Calculated properties

Formula & System & Method & Remark & E − E(AbA Bc) [meV per unit cell] & Interlayer separation measured between the facing planes of atoms [Å] & out-of-plane potential difference (top minus bottom, in vacuum) [mV] \\
\hline
bilayer of boron phosphide on MoSSe (Se-Mo-S from the bottom) with its upper layer shifted 5/6 of the cell's long diagonal from AbA Ab stacking & sites lettered from the bottom, anions in capitals, strained to a common lattice, AbA Bc is at 1/3 & r2SCAN+rVV10 & not checked against measurements & 37.28 & 3.621 & -592.8 \\